Computed values

Calculations on Bi substituting for Te (next to 3 Nb) in NbWTe4 [P-6m2] (1 in 16) with PET-OMat-S (machine-learned potential) (remark: doubtful: it includes the strain energy of another functional's geometry) yield a substitution energy of 1.42 eV.
Calculations on the point defect S_P (site 2 of 2) in Ga3P2As [P3m1, #156] (substitution level 1/8) with DFT-PBE yield a substitution energy of 0.40 eV.
With DFT-PBE, we obtain for Zn substituting for Li in LiAg [R-3m] (1 in 16) a substitution energy of -0.03 eV.
Calculations on Pb substituting for Au (site 1 of 2) in Cs4AgAu3O4 [Fmm2] (1 in 9) with DFT-PBEsol yield a substitution energy of 0.71 eV.
With PET-MAD-S 1.6 (machine-learned potential), we obtain for the point defect Te_As (next to 1 Al and 3 Ga) in gallium aluminum arsenide (Ga2AlAs3) [Imm2, #44] (+0.75% biaxial strain in the (001) plane, 1/15 doping) a substitution energy of 0.27 eV.
Calculations on Y substituting for Zr in C15 ZrZn2 [Fd-3m] (1 in 8) with DFT-PBEsol yield a substitution energy of 0.13 eV.
With DFT-PBEsol, we obtain for the point defect Ce_In (site 2 of 2) in bixbyite indium oxide [Ia-3, #206] (substitution level 1/16) a substitution energy of -3.94 eV.
Calculations on Al substituting for Sn (site 2 of 2) in Sn2SiGe3 [P3m1] (1 in 8) with optB88-vdW (remark: doubtful: it includes the strain energy of another functional's geometry) yield a substitution energy of -0.28 eV.
With DFT-PBEsol, we obtain for the point defect Se_Sb in gallium antimonide (GaSb) (substitution level 1/16) (remark: doubtful) a substitution energy of -0.03 eV.
With DFT-PBE, we obtain for the point defect In_Al (12-fold site) in yttrium titanium aluminum carbide (Y3Ti3Al2C2) [Cmm2, #35] (substitution level 1/6) a substitution energy of -0.18 eV.
Calculations on the point defect Au_Cu in copper tin oxide (CuSnO2) [P4mm, #99] (substitution level 1/8) with PBE+D3(BJ) yield a substitution energy of 1.39 eV.
Calculations on the point defect Ge_Sb in Al4Sb3As [P-43m, #215] (substitution level 1/12) with DFT-PBEsol yield a substitution energy of 0.75 eV.
Calculations on the point defect Cl_I (2-fold site) in a sheet of tellurium monoiodide (TeI) (substitution level 1/16) with PBE+D3(BJ) yield a substitution energy of -0.17 eV.
With PET-OMat-S (machine-learned potential), we obtain for the point defect P_S in WNbS2Se2 [P-6m2, #187] (substitution level 1/8) (remark: doubtful: it includes the strain energy of another functional's geometry) a substitution energy of 1.24 eV.
With r²SCAN+rVV10, we obtain for the point defect Ti_Bi (site 1 of 3) in Bi3SbSe3Te3 [P1, #1] (substitution level 1/9) (remark: doubtful: it includes the strain energy of another functional's geometry) a substitution energy of -1.48 eV.
With PBE+D3(BJ), we obtain for the point defect Ge_N in Al3NO3 [R-3m, #166] (substitution level 1/4) a substitution energy of 8.87 eV.
Calculations on the point defect N_C in AlScCO [R-3m, #166] (substitution level 1/8) with DFT (LDA) (remark: doubtful: it includes the strain energy of another functional's geometry) yield a substitution energy of -2.85 eV.
With DFT-PBEsol, we obtain for the point defect Pt_Co in CsCl-type SiCo [Pm-3m, #221] (substitution level 1/16) (remark: doubtful: it includes the strain energy of another functional's geometry) a substitution energy of 1.27 eV.
With WC, we obtain for the point defect O_N (next to 3 Ti and 3 W) in titanium tantalum tungsten nitride (Ti2TaWN4) [P3m1, #156] (substitution level 1/16) (remark: doubtful: it includes the strain energy of another functional's geometry) a substitution energy of -0.32 eV.
Calculations on the point defect Y_Sr in ZrSrB4C4 [P4/m, #83] (substitution level 1/4) with DFT (LDA) (remark: doubtful: it includes the strain energy of another functional's geometry) yield a substitution energy of -1.16 eV.
With rev-vdW-DF2, we obtain for Sb substituting for Ge (next to 3 Ge and 1 Si) in Ge2Si3 [C2/m] (1 in 12) (remark: doubtful: it includes the strain energy of another functional's geometry) a substitution energy of 1.20 eV.
With rVV10, we obtain for the point defect Ga_Si (site 2 of 4) in Ge2Si [Pm, #6] (substitution level 1/8) (remark: doubtful: it includes the strain energy of another functional's geometry) a substitution energy of 0.14 eV.
With DFT-PBEsol, we obtain for the point defect Pd_Ag (site 1 of 2) in epsilon-SnAg3 [Pmmn, #59] (substitution level 1/24) a substitution energy of -0.71 eV.
Calculations on the point defect Se_As in RhAsI [P3m1, #156] (substitution level 1/9) with SevenNet-l3i5 (machine-learned potential) (remark: doubtful: it includes the strain energy of another functional's geometry) yield a substitution energy of -0.46 eV.
With r²SCAN+SOC, we obtain for the point defect Zr_Hf (site 2 of 3) in TaHfCN [P1, #1] (substitution level 1/6) (remark: doubtful: it includes the strain energy of another functional's geometry) a substitution energy of 0.04 eV.
With WC, we obtain for the point defect W_Ti in chromium titanium nitride (CrTiN2) [R-3m, #166] (substitution level 1/7) (remark: doubtful: it includes the strain energy of another functional's geometry) a substitution energy of 3.87 eV.
Calculations on the point defect Te_I in MoPI [P63mc, #186] (substitution level 1/8) with rev-vdW-DF2 yield a substitution energy of -0.27 eV.
Calculations on the point defect Bi_Ti in hafnium zirconium titanium oxide (HfZr2TiO8) [Pm, #6] (substitution level 1/4) with PET-OMat-S (machine-learned potential) yield a substitution energy of 5.95 eV.
Calculations on the point defect C_B (site 1 of 2) in yttrium scandium boride (YSc3B8) [P6/mmm, #191] (substitution level 1/16) with DFT (r2SCAN) yield a substitution energy of 0.54 eV.
Calculations on Na substituting for K in K2MgZnF6 [I4/mmm] (1 in 6) with DFT-PBE yield a substitution energy of 0.54 eV.
Calculations on the point defect Mg_Ti in titanium lead carbide (Ti2PbC) [P63/mmc, #194] (substitution level 1/16) with MACE-MPA-0 (machine-learned potential) yield a substitution energy of 1.97 eV.
With optB88-vdW, we obtain for the point defect Te_P in antifluorite diiridium phosphide (substitution level 1/8) (remark: doubtful: it includes the strain energy of another functional's geometry) a substitution energy of 3.85 eV.